{"compound": "TiAl5", "space_group": "C2/m", "system": "(100) surface, 11.7 Å film", "method": "r2SCAN", "vacuum work function [eV]": 4.0}
{"compound": "TcRb2Br2I4", "space_group": "C2/m, monoclinic", "method": "CHGNet 0.3.0 (machine-learned potential)", "average volume per atom [Å³ per atom]": 41}